We ran MS2 on Mg2Pb3S3Se2 (R3m, no. 160) and found that its theoretical minimum direct band gap is 1.091 eV.